| Formula | Space group | Case | Functional | Remark | Result | experiment |
|---|---|---|---|---|---|---|
| CsCuO | Cmcm | temperature: 300 | r2SCAN+U | - | phonon thermal conductivity κ<sub>ph</sub> in the direction where it is highest, from the Boltzmann equation with r2SCAN+U at 300 K 2.21 W/(m·K); average lattice thermal conductivity of the isotopically pure crystal at 300 K (BTE, r2SCAN+U) 1.37 W/(m·K); Γ<sub>4ph</sub>/Γ<sub>total</sub> of heat-carrying phonons at 300 K (r2SCAN+U, BTE) 19.1 %; MFP above which phonons contribute half of κ<sub>L</sub> at 300 K from the Boltzmann transport equation with r²SCAN+U 5.9 nm; r2SCAN+U phonon thermal conductivity in the a direction at 300 K from Boltzmann transport theory 1.09 W/(m·K); lattice thermal conductivity along the b axis at 300 K (BTE, r2SCAN+U) 0.78 W/(m·K) | - |
| hexagonal CrB<sub>4</sub>O<sub>6</sub>N | P6<sub>3</sub>mc, no. 186 | temperature: 300, grain: 20 | r2SCAN+U | without scattering by spins | phonon thermal conductivity κ<sub>ph</sub> in the direction where it is highest, from the Boltzmann equation with r2SCAN+U at 300 K 82.64 W/(m·K); average lattice thermal conductivity of the isotopically pure crystal at 300 K (BTE, r2SCAN+U) 73.55 W/(m·K); r2SCAN+U phonon thermal conductivity in the a direction at 300 K from Boltzmann transport theory 66.50 W/(m·K); lattice thermal conductivity along the b axis at 300 K (BTE, r2SCAN+U) 66.50 W/(m·K); lattice thermal conductivity along the c axis at 300 K (BTE, r2SCAN+U) 82.64 W/(m·K) | - |
| rhombohedral NiMgO<sub>2</sub> | R-3m, no. 166 | temperature: 300 | r2SCAN+U | without scattering by spins | phonon thermal conductivity κ<sub>ph</sub> in the direction where it is highest, from the Boltzmann equation with r2SCAN+U at 300 K 27.39 W/(m·K); average lattice thermal conductivity of the isotopically pure crystal at 300 K (BTE, r2SCAN+U) 27.40 W/(m·K); r2SCAN+U phonon thermal conductivity in the a direction at 300 K from Boltzmann transport theory 27.39 W/(m·K); lattice thermal conductivity along the b axis at 300 K (BTE, r2SCAN+U) 27.39 W/(m·K); lattice thermal conductivity along the c axis at 300 K (BTE, r2SCAN+U) 22.71 W/(m·K) | - |
| orthorhombic WCrO<sub>4</sub> | Cmmm, no. 65 | temperature: 300 | r2SCAN+U | without scattering by spins | phonon thermal conductivity κ<sub>ph</sub> in the direction where it is highest, from the Boltzmann equation with r2SCAN+U at 300 K 62.70 W/(m·K); average lattice thermal conductivity of the isotopically pure crystal at 300 K (BTE, r2SCAN+U) 41.91 W/(m·K); r2SCAN+U phonon thermal conductivity in the a direction at 300 K from Boltzmann transport theory 31.35 W/(m·K); lattice thermal conductivity along the b axis at 300 K (BTE, r2SCAN+U) 29.93 W/(m·K); lattice thermal conductivity along the c axis at 300 K (BTE, r2SCAN+U) 62.70 W/(m·K) | - |
| tetragonal ordered W<sub>0.5</sub>Mo<sub>0.5</sub>O<sub>2</sub> | I4<sub>1</sub>md, no. 109 | temperature: 300 | r2SCAN+U | without scattering by spins | phonon thermal conductivity κ<sub>ph</sub> in the direction where it is highest, from the Boltzmann equation with r2SCAN+U at 300 K 29.89 W/(m·K); average lattice thermal conductivity of the isotopically pure crystal at 300 K (BTE, r2SCAN+U) 27.56 W/(m·K); r2SCAN+U phonon thermal conductivity in the a direction at 300 K from Boltzmann transport theory 25.42 W/(m·K); lattice thermal conductivity along the b axis at 300 K (BTE, r2SCAN+U) 25.42 W/(m·K); lattice thermal conductivity along the c axis at 300 K (BTE, r2SCAN+U) 29.89 W/(m·K) | - |
| cubic Fe<sub>4</sub>TlLiO<sub>8</sub> | F-43m, no. 216 | temperature: 300, grain: 50 | r2SCAN+U | without scattering by spins | phonon thermal conductivity κ<sub>ph</sub> in the direction where it is highest, from the Boltzmann equation with r2SCAN+U at 300 K 6.82 W/(m·K); average lattice thermal conductivity of the isotopically pure crystal at 300 K (BTE, r2SCAN+U) 6.85 W/(m·K); r2SCAN+U phonon thermal conductivity in the a direction at 300 K from Boltzmann transport theory 6.82 W/(m·K); lattice thermal conductivity along the b axis at 300 K (BTE, r2SCAN+U) 6.82 W/(m·K); lattice thermal conductivity along the c axis at 300 K (BTE, r2SCAN+U) 6.82 W/(m·K) | - |
| monoclinic K<sub>2</sub>Cu<sub>2</sub>Se<sub>3</sub>O<sub>9</sub> | C2/m, no. 12 | temperature: 300 | r2SCAN+U | without scattering by spins | phonon thermal conductivity κ<sub>ph</sub> in the direction where it is highest, from the Boltzmann equation with r2SCAN+U at 300 K 2.62 W/(m·K); average lattice thermal conductivity of the isotopically pure crystal at 300 K (BTE, r2SCAN+U) 1.44 W/(m·K); r2SCAN+U phonon thermal conductivity in the a direction at 300 K from Boltzmann transport theory 0.99 W/(m·K); lattice thermal conductivity along the b axis at 300 K (BTE, r2SCAN+U) 2.62 W/(m·K); lattice thermal conductivity along the c axis at 300 K (BTE, r2SCAN+U) 0.70 W/(m·K) | - |
| monoclinic sodium cuprate(III) (NaCuO<sub>2</sub>) | C2/m, no. 12 | temperature: 300 | r2SCAN+U | - | phonon thermal conductivity κ<sub>ph</sub> in the direction where it is highest, from the Boltzmann equation with r2SCAN+U at 300 K 41.05 W/(m·K); average lattice thermal conductivity of the isotopically pure crystal at 300 K (BTE, r2SCAN+U) 19.11 W/(m·K); Γ<sub>4ph</sub>/Γ<sub>total</sub> of heat-carrying phonons at 300 K (r2SCAN+U, BTE) 13.9 %; MFP above which phonons contribute half of κ<sub>L</sub> at 300 K from the Boltzmann transport equation with r²SCAN+U 25.7 nm; r2SCAN+U phonon thermal conductivity in the a direction at 300 K from Boltzmann transport theory 6.31 W/(m·K); lattice thermal conductivity along the b axis at 300 K (BTE, r2SCAN+U) 41.05 W/(m·K) | - |
| MgMoO4 | P21/c | temperature: 300 | r2SCAN+U | - | phonon thermal conductivity κ<sub>ph</sub> in the direction where it is highest, from the Boltzmann equation with r2SCAN+U at 300 K 0.97 W/(m·K); average lattice thermal conductivity of the isotopically pure crystal at 300 K (BTE, r2SCAN+U) 0.88 W/(m·K); Γ<sub>4ph</sub>/Γ<sub>total</sub> of heat-carrying phonons at 300 K (r2SCAN+U, BTE) 34.0 %; MFP above which phonons contribute half of κ<sub>L</sub> at 300 K from the Boltzmann transport equation with r²SCAN+U 2.3 nm; r2SCAN+U phonon thermal conductivity in the a direction at 300 K from Boltzmann transport theory 0.89 W/(m·K); lattice thermal conductivity along the b axis at 300 K (BTE, r2SCAN+U) 0.79 W/(m·K) | - |
| monoclinic Co<sub>5</sub>CaO<sub>10</sub> | C2/c, no. 15 | temperature: 300 | r2SCAN+U | without scattering by spins | phonon thermal conductivity κ<sub>ph</sub> in the direction where it is highest, from the Boltzmann equation with r2SCAN+U at 300 K 39.61 W/(m·K); average lattice thermal conductivity of the isotopically pure crystal at 300 K (BTE, r2SCAN+U) 22.51 W/(m·K); r2SCAN+U phonon thermal conductivity in the a direction at 300 K from Boltzmann transport theory 3.25 W/(m·K); lattice thermal conductivity along the b axis at 300 K (BTE, r2SCAN+U) 24.96 W/(m·K); lattice thermal conductivity along the c axis at 300 K (BTE, r2SCAN+U) 39.61 W/(m·K) | - |
| CuBeO2 | P42/mmc | temperature: 300 | r2SCAN+U | without scattering by spins | phonon thermal conductivity κ<sub>ph</sub> in the direction where it is highest, from the Boltzmann equation with r2SCAN+U at 300 K 84.14 W/(m·K); average lattice thermal conductivity of the isotopically pure crystal at 300 K (BTE, r2SCAN+U) 74.43 W/(m·K); r2SCAN+U phonon thermal conductivity in the a direction at 300 K from Boltzmann transport theory 84.14 W/(m·K); lattice thermal conductivity along the b axis at 300 K (BTE, r2SCAN+U) 84.14 W/(m·K); lattice thermal conductivity along the c axis at 300 K (BTE, r2SCAN+U) 44.37 W/(m·K) | - |
| rhombohedral MoInO<sub>3</sub> | R3c, no. 161 | temperature: 300 | r2SCAN+U | without scattering by spins | phonon thermal conductivity κ<sub>ph</sub> in the direction where it is highest, from the Boltzmann equation with r2SCAN+U at 300 K 18.98 W/(m·K); average lattice thermal conductivity of the isotopically pure crystal at 300 K (BTE, r2SCAN+U) 19.28 W/(m·K); r2SCAN+U phonon thermal conductivity in the a direction at 300 K from Boltzmann transport theory 18.98 W/(m·K); lattice thermal conductivity along the b axis at 300 K (BTE, r2SCAN+U) 18.98 W/(m·K); lattice thermal conductivity along the c axis at 300 K (BTE, r2SCAN+U) 18.95 W/(m·K) | - |
| MgFeF4 | Cmmm | temperature: 300 | r2SCAN+U | without scattering by spins | phonon thermal conductivity κ<sub>ph</sub> in the direction where it is highest, from the Boltzmann equation with r2SCAN+U at 300 K 11.85 W/(m·K); average lattice thermal conductivity of the isotopically pure crystal at 300 K (BTE, r2SCAN+U) 9.69 W/(m·K); r2SCAN+U phonon thermal conductivity in the a direction at 300 K from Boltzmann transport theory 8.14 W/(m·K); lattice thermal conductivity along the b axis at 300 K (BTE, r2SCAN+U) 8.98 W/(m·K); lattice thermal conductivity along the c axis at 300 K (BTE, r2SCAN+U) 11.85 W/(m·K) | - |
| tetragonal cupric oxide (CuO) | P4<sub>2</sub>/mmc, no. 131 | temperature: 300 | r2SCAN+U | without scattering by spins | phonon thermal conductivity κ<sub>ph</sub> in the direction where it is highest, from the Boltzmann equation with r2SCAN+U at 300 K 68.40 W/(m·K); average lattice thermal conductivity of the isotopically pure crystal at 300 K (BTE, r2SCAN+U) 58.10 W/(m·K); r2SCAN+U phonon thermal conductivity in the a direction at 300 K from Boltzmann transport theory 68.40 W/(m·K); lattice thermal conductivity along the b axis at 300 K (BTE, r2SCAN+U) 68.40 W/(m·K); lattice thermal conductivity along the c axis at 300 K (BTE, r2SCAN+U) 32.45 W/(m·K) | CuO (C2/c): thermal conductivity 13.5 W/(m K) (298 K) |
| tetragonal TiPtO<sub>4</sub> | I4<sub>1</sub>md, no. 109 | temperature: 300 | r2SCAN+U | - | phonon thermal conductivity κ<sub>ph</sub> in the direction where it is highest, from the Boltzmann equation with r2SCAN+U at 300 K 21.17 W/(m·K); average lattice thermal conductivity of the isotopically pure crystal at 300 K (BTE, r2SCAN+U) 18.32 W/(m·K); Γ<sub>4ph</sub>/Γ<sub>total</sub> of heat-carrying phonons at 300 K (r2SCAN+U, BTE) 4.7 %; MFP above which phonons contribute half of κ<sub>L</sub> at 300 K from the Boltzmann transport equation with r²SCAN+U 73.5 nm; r2SCAN+U phonon thermal conductivity in the a direction at 300 K from Boltzmann transport theory 16.76 W/(m·K); lattice thermal conductivity along the b axis at 300 K (BTE, r2SCAN+U) 16.76 W/(m·K) | - |
| Sm7Mn9O28 | Pm | temperature: 300 | r2SCAN+U | without scattering by spins | phonon thermal conductivity κ<sub>ph</sub> in the direction where it is highest, from the Boltzmann equation with r2SCAN+U at 300 K 2.03 W/(m·K); average lattice thermal conductivity of the isotopically pure crystal at 300 K (BTE, r2SCAN+U) 1.86 W/(m·K); r2SCAN+U phonon thermal conductivity in the a direction at 300 K from Boltzmann transport theory 1.92 W/(m·K); lattice thermal conductivity along the b axis at 300 K (BTE, r2SCAN+U) 1.81 W/(m·K); lattice thermal conductivity along the c axis at 300 K (BTE, r2SCAN+U) 1.82 W/(m·K) | - |